DFT results

C4H12N14O2 (space group No. 14) was studied in r2SCAN+rVV10, where its bulk modulus B0 equals 20 GPa.
Within DFT (r2SCAN), InAg4Sc2 (space group No. 166) is found to have a plasma frequency of 4.39 eV, an RMS Fermi velocity of 5.64 ×10⁵ m/s, a resistivity–mean free path product (ρλ) of 15.1 ×10⁻¹⁶ Ω m², a smallest principal plasma frequency of 4.15 eV, an ωp,max of 4.51 eV and a product of resistivity and electron mean free path along the most favourable axis of 14.6 ×10⁻¹⁶ Ω m².
Within r2SCAN+rVV10, Hg3GeTe2F6 (space group No. 164) is found to have an average volume of mercury atoms by Bader partitioning of 27.4 Å3, an average volume of germanium atoms by Bader partitioning of 5.5 Å3, an average volume of tellurium atoms by Bader partitioning of 31.1 Å3 and an average volume of fluorine atoms by Bader partitioning of 14.5 Å3.
Within DFT (r2SCAN), GaNb4B2P (space group No. 187) is found to have a ρλ along the worst axis of 47.1 ×10⁻¹⁶ Ω m².